Crystal & Symmetry & Theory & Result \\
\hline
tetragonal La$_{5}$Mg$_{4}$Sn & #123 & DFT (r2SCAN) & n(Sn 5p) per atom summed over filled states 2.8; occupied Sn 5p band center relative to the Fermi level -1.86 eV \\
CaZnGa & P63/mmc & DFT (r2SCAN) & Ga NQCC (absolute value) 43.4 MHz; highest ν$_{NQR}$(Ga) 21.7 MHz \\
hexagonal Mg$_{2}$Ge & #189 & DFT (r2SCAN) & density of states at the Fermi level 0.15 per eV per atom \\
tetragonal LaBi$_{2}$O$_{4}$Se & #123 & DFT (r2SCAN) & imaginary part of the interband dielectric function at 3 eV 1.3; imaginary part of the interband dielectric function at 5 eV 9.1 \\
monoclinic Cu$_{2}$CdTe$_{3}$O$_{8}$Cl$_{2}$ & #13 & r²SCAN+rVV10 & abs(m$_{spin}$) on Cu (SOC) 0.66 Bohr magnetons \\
CaLa2Sn & P4/mmm & DFT (r2SCAN) & elastic shear modulus 23.0 GPa; Young's modulus of elasticity 57.5 GPa; Poisson ratio 0.25; mass density 5.64 g/cm³; bulk modulus 38.4 GPa; A^U 1.1 \\
CaZn3Al2 & Cmcm & DFT (r2SCAN) & R at λ = 450 nm 73 %; R at λ = 550 nm 70 %; R at λ = 633 nm 68 %; R at λ = 650 nm 67 % \\
tetragonal Zr$_{2}$Mn$_{5}$AlB$_{2}$ & #127 & DFT (r2SCAN) & on-site magnetic moment m_Zr -0.33 Bohr magnetons; on-site magnetic moment m_Al -0.09 Bohr magnetons; on-site magnetic moment m_B -0.19 Bohr magnetons \\
monoclinic C$_{13}$H$_{15}$BrF$_{4}$N$_{2}$ & #9 & r²SCAN+rVV10 shifted to the HSE06 gap & zero-frequency electronic refractive index 1.70; high-frequency dielectric constant 2.88; real refractive index (589 nm) 1.73; long-wavelength refractive-index anisotropy 0.120; refractive-index anisotropy at 589 nm 0.134; constringence 32 \\
orthorhombic Dy$_{2}$Al$_{3}$Ge$_{4}$ & #64 & DFT (r2SCAN) & imaginary part of the interband dielectric function at 3 eV 24; imaginary part of the interband dielectric function at 5 eV 8.2 \\
trigonal SrPt$_{6}$B$_{4}$ & #164 & DFT (r2SCAN) & EFG V$_{zz}$ (Sr) 6.86 ×10²¹ V/m²; Sr-site field-gradient asymmetry parameter 0.00; Sr NQCC (absolute value) 50.6 MHz; highest ν$_{NQR}$(Sr) 8.43 MHz \\
Ba3IrPt & R-3m & r²SCAN+rVV10 & ρλ product along the least favorable axis 207 ×10⁻¹⁶ Ω m²; degree of transport spin polarisation -6 % \\
trigonal SrAl$_{2}$Si$_{2}$O$_{8}$ & #165 & DFT (r2SCAN) & n(Al 3p) per atom summed over filled states 0.7; occupied Al 3p band center relative to the valence band maximum -3.46 eV; n(Si 3p) per atom summed over filled states 0.9; occupied Si 3p band center relative to the valence band maximum -3.96 eV; n(O 2p) per atom summed over filled states 5.2; occupied O 2p band center relative to the valence band maximum -2.38 eV \\
CsCl-type MgAu & - & DFT (r2SCAN) & imaginary part of the interband dielectric function at 3 eV 2.4; imaginary part of the interband dielectric function at 5 eV 2.4 \\
Li2PbTeO6 & Pnn2 & hybrid DFT (HSE06) & calculated band-gap energy 3.08 eV \\
tetragonal Sr$_{2}$Pt$_{3}$AgSi$_{4}$ & #115 & DFT (r2SCAN) & bulk modulus B 118 GPa \\
Ti2MnCoRh2Ga2 & P-4m2 & DFT (r2SCAN) & n(Rh 4d) per atom summed over filled states 8.3; occupied Rh 4d band center relative to the Fermi level -3.33 eV; n(Ga 4s) per atom summed over filled states 1.2; occupied Ga 4s band center relative to the Fermi level -7.68 eV; n(Ga 4p) per atom summed over filled states 2.7; occupied Ga 4p band center relative to the Fermi level -3.59 eV \\
KY2CuBr8 & P-1 & r²SCAN+SOC & energy separation of the spin-split valence bands 0.00 meV; valence-band spin-splitting constant 0.00 eV Å; spin splitting of the conduction band 0.00 meV; conduction band spin splitting parameter α$_{c}$ 0.00 eV Å \\
rhombohedral Ag$_{3}$Hf$_{3}$S$_{8}$ & #166 & DFT (r2SCAN) & imaginary part of the interband dielectric function at 3 eV 10; imaginary part of the interband dielectric function at 5 eV 5.0 \\
monoclinic LiLaO$_{2}$ & #14 & DFT (r2SCAN) & electron effective mass 2.00 mₑ \\
ScHfRhZn & P4mm & DFT (r2SCAN) & σ$_{abs}$/V for a small spherical nanoparticle in water at λ = 400–700 nm 18 μm²/μm³; σ$_{abs}$/V for a small spherical nanoparticle in water at λ = 700–1350 nm 5.8 μm²/μm³ \\
monoclinic Sr$_{3}$CeTi$_{4}$O$_{12}$ & #6 & r²SCAN+U & NN Ti–O separation 1.96 Å; NN Ce–O separation 2.47 Å; NN Sr–O separation 2.57 Å \\
BaRhPdSn2 & P4/nmm & DFT (r2SCAN) & bulk modulus B 79 GPa \\
Pd7InBi2 & I4/mmm & DFT (r2SCAN) & R at λ = 450 nm 56 %; R at λ = 550 nm 64 %; R at λ = 633 nm 66 %; R at λ = 650 nm 66 % \\
tetragonal TaMoPt$_{2}$ & #139 & DFT (r2SCAN) & real permittivity ε′ at 633 nm 0.00; imaginary part of the dielectric function at 633 nm 34 \\
hexagonal Hf$_{3}$In$_{3}$Al$_{2}$ & #189 & DFT (r2SCAN) & R at λ = 450 nm 53 %; R at λ = 550 nm 51 %; R at λ = 633 nm 52 %; R at λ = 650 nm 52 % \\
U2Co3Si5 & Ibam & DFT (r2SCAN) & volume 14.8 Å³ per atom \\
monoclinic Rb$_{2}$Cr$_{2}$TiSe$_{6}$ & #12 & r²SCAN+rVV10 & average Bader volume per Rb atom 27.8 Å³; average Bader volume per Cr atom 10.7 Å³; average Bader volume per Ti atom 9.7 Å³; average Bader volume per Se atom 31.7 Å³ \\
orthorhombic TlCuSbS$_{3}$ & #63 & DFT (r2SCAN) & density of states at the Fermi level with spin-orbit coupling 0.51 per eV per atom \\
tetragonal Cu$_{3}$MnS$_{4}$ & #121 & DFT (r2SCAN) & plasma frequency 3.92 eV; RMS Fermi velocity 4.83 ×10⁵ m/s; ρλ 16.2 ×10⁻¹⁶ Ω m²; smallest principal plasma frequency 3.84 eV; maximum plasma frequency 3.97 eV; ρλ along the most favorable axis 15.8 ×10⁻¹⁶ Ω m² \\
monoclinic Sr$_{3}$GaSn$_{3}$ & #12 & DFT (r2SCAN) & plasma frequency 1.31 eV; RMS Fermi velocity 2.78 ×10⁵ m/s; ρλ 85.6 ×10⁻¹⁶ Ω m²; smallest principal plasma frequency 1.08 eV; maximum plasma frequency 1.59 eV; ρλ along the most favorable axis 61.0 ×10⁻¹⁶ Ω m² \\
Mg2AuAl3 & P63/mmc & DFT (r2SCAN) & formation energy from the elements -0.27 eV/atom \\